Simulation summary

| compound | space group | method | remark | magnetic moment [μB/atom] |
|---|---|---|---|---|
| GaRbCs₂F₆ | Fm-3m, cubic | r²SCAN | - | 0.00 |
| Rh₂MnMo | P4/mmm, tetragonal | r²SCAN | - | 0.00 |
| sodium borofluoride | F-43m, cubic | r²SCAN | - | 0.00 |
| WKO₂N | Pma2, orthorhombic | r2SCAN+rVV10 | - | 0.00 |
| NbBiSr₂O₆ | R3, rhombohedral | r²SCAN | - | 0.00 |
| RbHTe | P4/nmm, tetragonal | r2SCAN+rVV10 | - | 0.00 |
| Cs₃SbO₄ | Pnma, orthorhombic | r2SCAN+rVV10 | - | 0.00 |
| AgIF4 | I4/mcm | r2SCAN+D4 | - | 0.00 |
| ZrMoB2 | Amm2 | r²SCAN | - | 0.00 |
| Sn₂BF₄Cl₃ | P31m, trigonal | rev-vdW-DF2 | - | 0.00 |
| CuY₂Si₃ | P-6m2, hexagonal | r²SCAN | - | 0.00 |
| OsThC₂ | Amm2, orthorhombic | r2SCAN+rVV10 | - | 0.00 |
| Hg₃AuCaCs | P3m1, trigonal | r²SCAN | - | 0.00 |
| Nb₂ScCaN₄ | P-3m1, trigonal | r²SCAN | - | 0.00 |
| GaVRu₂ | P4/mmm, tetragonal | r²SCAN | - | 0.00 |
| WVP₂ | P-3m1, trigonal | r²SCAN | - | 0.00 |
| Ag₃Rb₂BH₄ | P3, trigonal | r2SCAN+rVV10 | - | 0.00 |
| Cs3NbO4 | I-42m | r²SCAN | - | 0.00 |
| MoLi₃F₆ | P2₁/c, monoclinic | r2SCAN+U | the magnetic order is undecided | 0.30 |
| NaCdO₂H | Cmcm, orthorhombic | r2SCAN+rVV10 | - | 0.00 |
| TiSiS | P4/nmm, tetragonal | r²SCAN | - | 0.00 |
| Ag₂TbSi₂ | I4/mmm, tetragonal | r²SCAN | 4f moments left out | 0.00 |
| Ca₂AsH | Cmcm, orthorhombic | HSE06 | - | 0.00 |
| disodium carbonate | Pmmn, orthorhombic | r²SCAN | - | 0.00 |
| CdBi₂Se₃Br₂ | C2/m, monoclinic | r²SCAN | - | 0.00 |
| half-Heusler BiCuMg | F-43m, cubic | r2SCAN+rVV10 | - | 0.00 |
| Ga₂PSCl | P3m1, trigonal | r2SCAN+D4 | - | 0.00 |
| half-Heusler yttrium platinum antimonide | - | r²SCAN | - | 0.00 |
| Hg2NBr | P63/mmc | r2SCAN+rVV10 | - | 0.00 |
| La2H5 | P4/mmm | r²SCAN | - | 0.00 |
| thallium monoiodide | P6₃/mmc, hexagonal | r2SCAN+rVV10 | - | 0.00 |
| Ta₃Te₂ | I4/mmm, tetragonal | LDA | - | 0.00 |